- Sn₄As₇N (No. 146): PET-OMat-S (machine-learned potential) (remark: without LO-TO splitting) highest optical phonon frequency at Γ 492 cm-1